First-principles data

Within RPBE, Ru substituting for Si at the coincidence interface of Si-terminated CoSi2(111) with Ti(0001) (one solute atom per 0.86 nm², matched at 7:12 surface cells, rotated by 10.9°, Ti strained by -2.2% and -2.2%) (remark: the same calculation in r2SCAN missed its lab check; an idealized interface, with no sites tried inside the Ti; the partner has distorted; a lower, rearranged form isn't counted; the interface was relaxed in a higher electronic state; the conductor would break within itself first) is found to have a Rice-Wang change in the work of separation per solute atom (negative if embrittling) (solute on the Ti fracture surface) of -0.01 eV.